* AlPO₄/GaN insulator-semiconductor interface: dielectric-dependent PBE0 (remark: a learned potential made the glass) calculated band-gap energy of the gate insulator 9.06 eV
* amorphous Si0.6Y0.4O1.54N0.17 on 4H-SiC: dielectric-dependent PBE0 (remark: a learned potential made the glass) calculated band-gap energy of the gate insulator 6.84 eV